formula, symmetry, system, functional, remark, result
NaFeO6Cl, P312, -, MACE-MPA-0 (machine-learned potential), doubtful: it relaxed to a cell whose proportions differ from the given one's by over 8%, average volume per atom 12.3 Å^3/atom
CsRbHOCl, P1, +0.75% biaxial strain in the (001) plane, DFT-PBEsol, -, calculated lowest direct band-gap energy E_dir 3.244 eV